Calculated properties

According to DFT (PBEsol), La5NO2S4 (C2/m) has a mean electron mass of 1.08 m_e. At the DFT (LDA) level, K2SiH6 (P-3m1) shows a mean electron mass of 0.43 m_e. According to HSE06+D3, Ag2TeI6 (R-3) has a mean electron mass of 1.40 m_e. According to LDA+U, BeZnCuGaS4 (I-4) has a mean electron mass of 0.22 m_e. At the DFT (PBEsol) level, Cs8Ag3AuBi4 (C2/m) shows a mean electron mass of 0.20 m_e. At the HSE06+D3 level, an atomically thin sheet of N2S3Cl2 (P21) (2L) shows a mean electron mass of 0.93 m_e. According to rev-vdW-DF2, an atomically thin sheet of Sn2PtS6 (C2/m) (2L) (remark: doubtful) has a mean electron mass of 0.44 m_e. At the rev-vdW-DF2 level, WMo2Se4Te2 (Cm) (remark: doubtful) shows a mean electron mass of 0.59 m_e. According to EV93, KCaSbI6 (P312) has a mean electron mass of 1.30 m_e. According to vdW-DF, Pb4CdTe5 (C2/m) (remark: doubtful) has a mean electron mass of 0.14 m_e. At the hybrid DFT (HSE06) level, MgZnGe2P4 (I-4) (remark: doubtful) shows a mean electron mass of 0.23 m_e. According to DFT (r2SCAN), Ca2Y3LuO8 (Cm) has a mean electron mass of 0.79 m_e. According to DFT (LDA), Ir4P3N5 (P1) (remark: doubtful) has a mean electron mass of 1.54 m_e. According to DFT (r2SCAN), CsLiCu2Br4 (I222) has a mean electron mass of 0.56 m_e. At the DFT (r2SCAN) level, In2Al5GaSb2As6 (Fmm2) shows a mean electron mass of 0.11 m_e. According to rVV10, ScSb5Se6Te3 (Cm) has a mean electron mass of 0.23 m_e. According to DFT (PBEsol), NaLi3O4 (Cm) has a mean electron mass of 1.19 m_e. At the DFT (r2SCAN) level, BaPdO3 (P63mc) shows a mean electron mass of 1.48 m_e. According to r2SCAN+D3(BJ), Ga4TeS3 (Cm) (remark: doubtful) has a mean electron mass of 0.22 m_e. According to DFT (PBEsol), CsCaMnCl6 (C2) (remark: doubtful) has a mean electron mass of 4.80 m_e. At the hybrid DFT (HSE06) level, Sn2HfF8 (C2/m) (remark: doubtful) shows a mean electron mass of 1.02 m_e. According to HLE16, HfZrTiS6 (Cm) (remark: doubtful) has a mean electron mass of 1.03 m_e. At the SCAN level, Cs2In2As2O (C2/m) shows a mean electron mass of 0.18 m_e. At the r2SCAN+D3(BJ) level, an atomically thin sheet of W2S3Te (C2/m) (1-layer slab) shows a mean electron mass of 0.42 m_e. At the DFT (r2SCAN) level, ScAgF4 (P21/c) shows a mean electron mass of 0.64 m_e. According to TASK, NaAgC2 (P4/mmm) has a mean electron mass of 0.39 m_e. According to HISS, a sheet of MoTe2 (P-6m2) (1 layer) has a mean electron mass of 0.44 m_e. At the DFT (PBEsol) level, Ca6SeTe5 (C2/m) (remark: doubtful) shows a mean electron mass of 0.34 m_e. According to DFT (r2SCAN), Na4MgZnCl4Br4 (Immm) has a mean electron mass of 0.47 m_e. According to DFT (r2SCAN), ScHfTaO6 (P42nm) (remark: doubtful) has a mean electron mass of 1.56 m_e. According to DFT (LDA), Cs2AlGaC4O12 (P-1) (remark: doubtful) has a mean electron mass of 1.34 m_e. At the DFT (PBEsol) level, RbHgTlCl6 (P312) shows a mean electron mass of 0.76 m_e.